First-principles data

compound; symmetry; functional; result
Ra2MgB6O12; R-3; DFT-r2SCAN; "avg. Bader vol. (Ra) 26.9 Å^3; avg. Bader vol. (Mg) 4.9 Å^3; avg. Bader vol. (B) 1.6 Å^3; avg. Bader vol. (O) 15.2 Å^3"
NiRhCm2O6; P21/c; r2SCAN+U; "avg. Bader vol. (Ni) 8.4 Å^3; avg. Bader vol. (Rh) 10.8 Å^3; ⟨V_Bader⟩(Cm) 15.9 Å^3; avg. Bader vol. (O) 11.2 Å^3"
Ba6Pt3Au; P21/m; DFT-r2SCAN; "avg. Bader vol. (Ba) 33.0 Å^3; avg. Bader vol. (Pt) 44.0 Å^3; avg. Bader vol. (Au) 46.0 Å^3"
La5Ni2Al; I4/mcm; DFT-r2SCAN; "avg. Bader vol. (La) 27.3 Å^3; avg. Bader vol. (Ni) 23.9 Å^3; avg. Bader vol. (Al) 35.5 Å^3"
MgCoMn3O8; C2/m; r2SCAN+U; "avg. Bader vol. (Mg) 4.9 Å^3; avg. Bader vol. (Co) 7.4 Å^3; avg. Bader vol. (Mn) 7.1 Å^3; avg. Bader vol. (O) 13.3 Å^3"
PdCd; P4/mmm; DFT-r2SCAN; "avg. Bader vol. (Pd) 18.0 Å^3; avg. Bader vol. (Cd) 15.8 Å^3"
ordered Rb0.5Na1.5CuAs; Pm; DFT-r2SCAN; "avg. Bader vol. (Rb) 26.7 Å^3; avg. Bader vol. (Na) 11.0 Å^3; avg. Bader vol. (Cu) 22.2 Å^3; avg. Bader vol. (As) 42.1 Å^3"
CNGS (Ca3Ga3NbSi2O14); -; DFT-r2SCAN; "avg. Bader vol. (Ca) 12.4 Å^3; avg. Bader vol. (Ga) 7.8 Å^3; avg. Bader vol. (Nb) 8.8 Å^3; avg. Bader vol. (Si) 2.9 Å^3; avg. Bader vol. (O) 14.8 Å^3"
Fe2Ni9Zn; P4/mmm; DFT-r2SCAN; "avg. Bader vol. (Fe) 10.1 Å^3; avg. Bader vol. (Ni) 11.1 Å^3; avg. Bader vol. (Zn) 10.5 Å^3"
MoRhPd4; P2/m; DFT-r2SCAN; "avg. Bader vol. (Mo) 13.4 Å^3; avg. Bader vol. (Rh) 15.0 Å^3; avg. Bader vol. (Pd) 15.0 Å^3"
TaOs3Be8; P3m1; DFT-r2SCAN; "avg. Bader vol. (Ta) 13.1 Å^3; avg. Bader vol. (Os) 26.2 Å^3; avg. Bader vol. (Be) 2.5 Å^3"
Y2Fe3; Cmce; DFT-r2SCAN; "avg. Bader vol. (Y) 17.1 Å^3; avg. Bader vol. (Fe) 20.4 Å^3"
Ba2Mg2Pd; C2/c; DFT-r2SCAN; "avg. Bader vol. (Ba) 34.6 Å^3; avg. Bader vol. (Mg) 24.0 Å^3; avg. Bader vol. (Pd) 49.0 Å^3"
Ti6CoGa2; P-62m; DFT-r2SCAN; "avg. Bader vol. (Ti) 12.7 Å^3; avg. Bader vol. (Co) 20.6 Å^3; avg. Bader vol. (Ga) 23.0 Å^3"
Fe14RhIr; P4/mmm; DFT-r2SCAN; "avg. Bader vol. (Fe) 11.4 Å^3; avg. Bader vol. (Rh) 16.4 Å^3; avg. Bader vol. (Ir) 18.6 Å^3"
BaSnP; P4/nmm; r2SCAN+rVV10; "avg. Bader vol. (Ba) 27.7 Å^3; avg. Bader vol. (Sn) 33.0 Å^3; avg. Bader vol. (P) 35.7 Å^3"
MgCu2-type YFe2; -; DFT-r2SCAN; "avg. Bader vol. (Y) 15.3 Å^3; avg. Bader vol. (Fe) 17.3 Å^3"
Y8NiSn2; C2/m; DFT-r2SCAN; "avg. Bader vol. (Y) 23.4 Å^3; avg. Bader vol. (Ni) 36.1 Å^3; avg. Bader vol. (Sn) 43.2 Å^3"
C7H5NO5; P-1; r2SCAN+rVV10; "avg. Bader vol. (C) 9.0 Å^3; avg. Bader vol. (H) 3.9 Å^3; avg. Bader vol. (O) 15.8 Å^3; avg. Bader vol. (N) 6.7 Å^3"
Eu2VO4(SO4); I-4m2; DFT-r2SCAN; "avg. Bader vol. (Eu) 16.0 Å^3; avg. Bader vol. (V) 7.5 Å^3; avg. Bader vol. (S) 3.4 Å^3; avg. Bader vol. (O) 15.6 Å^3"
Ba2P2Se6; P21/c; r2SCAN+rVV10; "avg. Bader vol. (Ba) 27.5 Å^3; avg. Bader vol. (P) 14.7 Å^3; avg. Bader vol. (Se) 33.6 Å^3"
Hf2CoB2; P4/mbm; DFT-r2SCAN; "avg. Bader vol. (Hf) 12.2 Å^3; avg. Bader vol. (Co) 14.3 Å^3; avg. Bader vol. (B) 11.7 Å^3"
Sc3PdPt2In3; P-62m; DFT-r2SCAN; "avg. Bader vol. (Sc) 11.3 Å^3; avg. Bader vol. (Pd) 21.4 Å^3; avg. Bader vol. (Pt) 27.6 Å^3; avg. Bader vol. (In) 21.0 Å^3"
Sc2NbRu5Si2; P4/mbm; DFT-r2SCAN; "avg. Bader vol. (Sc) 10.5 Å^3; avg. Bader vol. (Nb) 13.2 Å^3; avg. Bader vol. (Ru) 19.6 Å^3; avg. Bader vol. (Si) 10.2 Å^3"